Simulation summary

[DFT (r2SCAN)] reduced-density amorphous InGaZnO₄ (ρ = 4.75 g cm⁻³), Zn atom (neighbours O at 1.94, 1.94 and 2.03 Å; H at 1.62 Å; nearest metal Ga at 2.84 Å; 1.62 Å from the defect) at an O vacancy holding one H (charge -1; as H on metal; the missing O was bonded to 3 In; nearest metals In at 1.7 Å, In at 1.7 Å, In at 2.2 Å, Zn at 3.1 Å and Zn at 3.3 Å) (remark: not checked against measurements; a learned potential made the glass; it may ionize in a larger cell; metals trap two of the electrons, and in HSE06 such forms are almost never as stable as charge +1; without the cell's charged background, about 0.2 eV higher per unit of positive charge; with the core hole its sign may differ): Zn 1s XPS binding energy shift (initial-state approximation) referenced to the mean of all Zn sites in the defect-free film = 0.41 eV, initial-state contribution to the Zn 1s binding energy shift, referenced to the same atom with no defect present = 0.27 eV
[DFT (r2SCAN)] In-Zn-O in the amorphous phase (In:Zn at. ratio 1:3), Zn atom (bonded to 4 O; 3.03 Å from the defect) (the higher in shift of 2 such) at an O vacancy (charge 0; the missing O was bonded to 4 Zn; nearest metals Zn at 1.2 Å, Zn at 1.5 Å, Zn at 2.6 Å, Zn at 3.0 Å and Zn at 3.0 Å) (remark: not checked against measurements; a learned potential made the glass; it may ionize in a larger cell; includes a lasting rearrangement of the glass; with the core hole its sign may differ): Zn 1s XPS binding energy shift (initial-state approximation) referenced to the mean of all Zn sites in the defect-free film = 0.01 eV, initial-state contribution to the Zn 1s binding energy shift, referenced to the same atom with no defect present = 0.32 eV
[DFT (r2SCAN)] amorphous Ga-Zn oxide (Ga:Zn = 1:1), Zn atom (bonded to 4 O; 3.22 Å from the defect) at an O vacancy (charge 0; the missing O was bonded to 3 Ga; nearest metals Ga at 1.5 Å, Ga at 1.9 Å, Ga at 2.1 Å, Zn at 3.2 Å and Zn at 3.6 Å) (remark: not checked against measurements; a learned potential made the glass; includes a lasting rearrangement of the glass; with the core hole its sign may differ): Zn 1s XPS binding energy shift (initial-state approximation) referenced to the mean of all Zn sites in the defect-free film = -0.06 eV, initial-state contribution to the Zn 1s binding energy shift, referenced to the same atom with no defect present = -0.07 eV
[DFT (r2SCAN)] amorphous InGaZnO_x (In/Ga/Zn molar ratio 1/2/1), Zn atom (bonded to 4 O and 1 H; to 4 O without the defect; 1.90 Å from the defect) at an O vacancy holding two H (charge +2; as one H on metal and a hydroxyl; the missing O was bonded to 2 Ga and 1 Zn; nearest metals Ga at 1.7 Å, Zn at 2.1 Å, Ga at 2.9 Å, Ga at 3.1 Å and Zn at 3.3 Å) (remark: not checked against measurements; a learned potential made the glass; includes a lasting rearrangement of the glass; without the cell's charged background, about 0.2 eV higher per unit of positive charge; with the core hole its sign may differ): Zn 1s XPS binding energy shift (initial-state approximation) referenced to the mean of all Zn sites in the defect-free film = 0.72 eV, initial-state contribution to the Zn 1s binding energy shift, referenced to the same atom with no defect present = 0.58 eV
[DFT (r2SCAN)] Ga-Zn-O in the amorphous phase (Ga:Zn at. ratio 1:5), Zn atom (with a share of the trapped electrons; neighbours O at 1.97, 2.02 and 2.02 Å; nearest metal Zn at 2.32 Å; 2.17 Å from the defect) at an O vacancy holding one H (charge -1; as H on metal; the missing O was bonded to 5 Zn; nearest metals Zn at 2.0 Å, Zn at 2.0 Å, Zn at 2.2 Å, Zn at 2.4 Å and Zn at 2.5 Å) (remark: not checked against measurements; a learned potential made the glass; it may ionize in a larger cell; metals trap two of the electrons, and in HSE06 such forms are almost never as stable as charge +1; without the cell's charged background, about 0.2 eV higher per unit of positive charge; with the core hole its sign may differ): Zn 1s XPS binding energy shift (initial-state approximation) referenced to the mean of all Zn sites in the defect-free film = 0.34 eV, initial-state contribution to the Zn 1s binding energy shift, referenced to the same atom with no defect present = -0.07 eV
[DFT (r2SCAN)] amorphous InGaZnO_x (In/Ga/Zn molar ratio 1/1/2), Zn atom (bonded to 4 O; 3.53 Å from the defect) at an O vacancy (charge +2; the missing O was bonded to 2 In and 1 Ga; nearest metals In at 2.3 Å, In at 2.3 Å, Ga at 3.2 Å, Ga at 3.3 Å and Ga at 3.3 Å) (remark: not checked against measurements; a learned potential made the glass; includes a lasting rearrangement of the glass; without the cell's charged background, about 0.2 eV higher per unit of positive charge; with the core hole its sign may differ): Zn 1s XPS binding energy shift (initial-state approximation) referenced to the mean of all Zn sites in the defect-free film = 0.74 eV, initial-state contribution to the Zn 1s binding energy shift, referenced to the same atom with no defect present = 0.05 eV
[DFT (r2SCAN)] amorphous InGaZnO_x (In/Ga/Zn molar ratio 1/1/4), Zn atom (bonded to 4 O; 3.81 Å from the defect) at interstitial H (charge +1; as a hydroxyl; nearest metals Zn at 2.4 Å, Zn at 2.4 Å, Zn at 2.5 Å, Zn at 2.7 Å and In at 2.7 Å) (remark: not checked against measurements; a learned potential made the glass; without the cell's charged background, about 0.2 eV higher per unit of positive charge; with the core hole its sign may differ): Zn 1s XPS binding energy shift (initial-state approximation) referenced to the mean of all Zn sites in the defect-free film = 0.34 eV, initial-state contribution to the Zn 1s binding energy shift, referenced to the same atom with no defect present = 0.37 eV
[DFT (r2SCAN)] In-Zn-O in the amorphous phase (In:Zn at. ratio 1:1), Zn atom (neighbours O at 1.93, 1.97 and 2.00 Å; H at 1.68 Å; nearest metal Zn at 2.77 Å; 1.68 Å from the defect) at an O vacancy holding one H (charge +1; as H on metal; the missing O was bonded to 1 In and 2 Zn; nearest metals Zn at 1.7 Å, Zn at 1.9 Å, In at 2.2 Å, Zn at 3.3 Å and Zn at 3.5 Å) (remark: not checked against measurements; a learned potential made the glass; without the cell's charged background, about 0.2 eV higher per unit of positive charge; with the core hole its sign may differ): Zn 1s XPS binding energy shift (initial-state approximation) referenced to the mean of all Zn sites in the defect-free film = 1.38 eV, initial-state contribution to the Zn 1s binding energy shift, referenced to the same atom with no defect present = 1.28 eV
[DFT (r2SCAN)] amorphous In-Ga-Zn oxide (In:Ga:Zn = 2:1:3), Zn atom (bonded to 4 O; 3.00 Å from the defect) at interstitial H (charge -1; as a hydroxyl; nearest metals Zn at 2.4 Å, Ga at 2.4 Å, In at 2.6 Å, In at 2.8 Å and Zn at 3.0 Å) (remark: not checked against measurements; a learned potential made the glass; metals trap two of the electrons, and in HSE06 such forms are almost never as stable as charge +1; without the cell's charged background, about 0.2 eV higher per unit of positive charge; with the core hole its sign may differ): Zn 1s XPS binding energy shift (initial-state approximation) referenced to the mean of all Zn sites in the defect-free film = -0.44 eV, initial-state contribution to the Zn 1s binding energy shift, referenced to the same atom with no defect present = -0.05 eV
[DFT (r2SCAN)] amorphous InGaZnO_x (In/Ga/Zn molar ratio 3/1/1), Zn atom (bonded to 4 O; 2.27 Å from the defect) at an O vacancy holding one H (charge -1; as H on metal; the missing O was bonded to 2 In and 2 Zn; nearest metals Zn at 1.7 Å, In at 2.2 Å, Zn at 2.3 Å, In at 2.6 Å and Zn at 3.7 Å) (remark: not checked against measurements; a learned potential made the glass; it may ionize in a larger cell; metals trap two of the electrons, and in HSE06 such forms are almost never as stable as charge +1; without the cell's charged background, about 0.2 eV higher per unit of positive charge; with the core hole its sign may differ): Zn 1s XPS binding energy shift (initial-state approximation) referenced to the mean of all Zn sites in the defect-free film = 0.35 eV, initial-state contribution to the Zn 1s binding energy shift, referenced to the same atom with no defect present = 0.03 eV
[DFT (r2SCAN)] amorphous InGaZnO_x (In/Ga/Zn molar ratio 3/1/2), Zn atom (bonded to 6 O; 3.52 Å from the defect) at an O vacancy holding two H (charge 0; as two H on metals; the missing O was bonded to 1 In and 2 Zn; nearest metals Zn at 2.0 Å, In at 2.0 Å, Zn at 2.3 Å, In at 3.2 Å and Ga at 3.5 Å) (remark: not checked against measurements; a learned potential made the glass; with the core hole its sign may differ): Zn 1s XPS binding energy shift (initial-state approximation) referenced to the mean of all Zn sites in the defect-free film = -0.23 eV, initial-state contribution to the Zn 1s binding energy shift, referenced to the same atom with no defect present = 0.10 eV
[DFT (r2SCAN)] Ga-Zn-O in the amorphous phase (Ga:Zn at. ratio 5:1), Zn atom (neighbours O at 2.01, 2.03, 2.06, 2.15 and 2.38 Å; nearest metal Zn at 2.98 Å), non-defective cell, melt-quench realization 6 (remark: not checked against measurements; a learned potential made the glass): Zn 1s XPS binding energy shift (initial-state approximation) referenced to the mean of all Zn sites in the defect-free film = -0.01 eV
[DFT (r2SCAN)] amorphous InGaZnO_x (In/Ga/Zn molar ratio 1/3/2), Zn atom (bonded to 3 O; to 4 O without the defect; 1.55 Å from the defect) at an O vacancy (charge 0; the missing O was bonded to 2 Ga and 2 Zn; nearest metals Zn at 1.5 Å, Ga at 1.5 Å, Zn at 2.3 Å, Ga at 2.3 Å and Ga at 3.5 Å) (remark: not checked against measurements; a learned potential made the glass; with the core hole its sign may differ): Zn 1s XPS binding energy shift (initial-state approximation) referenced to the mean of all Zn sites in the defect-free film = 0.82 eV, initial-state contribution to the Zn 1s binding energy shift, referenced to the same atom with no defect present = 0.82 eV
[DFT (r2SCAN)] In-Zn-O in the amorphous phase (In:Zn at. ratio 2:1), Zn atom (bonded to 4 O; 2.86 Å from the defect) at an O vacancy (charge +2; the missing O was bonded to 3 In; nearest metals In at 2.3 Å, In at 2.7 Å, In at 2.8 Å, Zn at 2.9 Å and Zn at 3.0 Å) (remark: not checked against measurements; a learned potential made the glass; includes a lasting rearrangement of the glass; without the cell's charged background, about 0.2 eV higher per unit of positive charge; with the core hole its sign may differ): Zn 1s XPS binding energy shift (initial-state approximation) referenced to the mean of all Zn sites in the defect-free film = 0.09 eV, initial-state contribution to the Zn 1s binding energy shift, referenced to the same atom with no defect present = 0.56 eV
[DFT (r2SCAN)] amorphous In-Zn oxide (In:Zn = 1:2), Zn atom (neighbours O at 1.95, 1.99 and 2.07 Å; H at 1.62 Å; nearest metal Zn at 2.95 Å; 1.62 Å from the defect) at an O vacancy holding two H (charge 0; as two H on metals; the missing O was bonded to 2 In and 2 Zn; nearest metals Zn at 1.9 Å, In at 2.4 Å, Zn at 2.6 Å, In at 2.8 Å and Zn at 3.0 Å) (remark: not checked against measurements; a learned potential made the glass; with the core hole its sign may differ): Zn 1s XPS binding energy shift (initial-state approximation) referenced to the mean of all Zn sites in the defect-free film = 0.49 eV, initial-state contribution to the Zn 1s binding energy shift, referenced to the same atom with no defect present = 0.38 eV
[DFT (r2SCAN)] amorphous InGaZnO_x (In/Ga/Zn molar ratio 1/3/6), Zn atom (bonded to 3 O and 1 H; to 4 O without the defect; 1.93 Å from the defect) at an O vacancy holding one H (charge -1; as H on metal; the missing O was bonded to 1 Ga and 2 Zn; nearest metals Ga at 1.8 Å, Zn at 1.9 Å, Zn at 2.5 Å, Ga at 2.9 Å and Zn at 3.4 Å) (remark: not checked against measurements; a learned potential made the glass; it may ionize in a larger cell; metals trap two of the electrons, and in HSE06 such forms are almost never as stable as charge +1; without the cell's charged background, about 0.2 eV higher per unit of positive charge; with the core hole its sign may differ): Zn 1s XPS binding energy shift (initial-state approximation) referenced to the mean of all Zn sites in the defect-free film = 0.84 eV, initial-state contribution to the Zn 1s binding energy shift, referenced to the same atom with no defect present = 0.90 eV
[DFT (r2SCAN)] amorphous Ga-Zn oxide (Ga:Zn = 1:2), Zn atom (neighbours O at 1.92, 1.96 and 2.31 Å; H at 1.62 Å; nearest metal Zn at 2.92 Å; 1.62 Å from the defect) at an O vacancy holding one H (charge -1; as H on metal; the missing O was bonded to 4 Zn; nearest metals Zn at 1.8 Å, Zn at 1.8 Å, Zn at 2.0 Å, Zn at 2.2 Å and Ga at 3.1 Å) (remark: not checked against measurements; a learned potential made the glass; it may ionize in a larger cell; metals trap two of the electrons, and in HSE06 such forms are almost never as stable as charge +1; without the cell's charged background, about 0.2 eV higher per unit of positive charge; with the core hole its sign may differ): Zn 1s XPS binding energy shift (initial-state approximation) referenced to the mean of all Zn sites in the defect-free film = 0.82 eV, initial-state contribution to the Zn 1s binding energy shift, referenced to the same atom with no defect present = 0.82 eV